DFT results

| crystal | system | method | remark | ¹⁷O quadrupole coupling constant (C_Q) [MHz] |
|---|---|---|---|---|
| amorphous InGaZnO4 of low density (4.75 g/cm³) | O atom (bonded to 1 In and 2 Ga; 2.87 Å from the defect) at an O vacancy holding one H (charge +1; as H on metal; the missing O was bonded to 2 In and 1 Ga; nearest metals Ga at 1.9 Å, In at 2.1 Å, In at 2.5 Å, Ga at 3.3 Å and In at 3.7 Å) | HSE06 on r²SCAN geometries | such values missed their lab check; a learned potential made the glass | 5.91 |